Computed values

Q: What does rSCAN give for GeTiZr in P4/nmm, No. 129?
A: The calculated E_gap is 0.00 eV.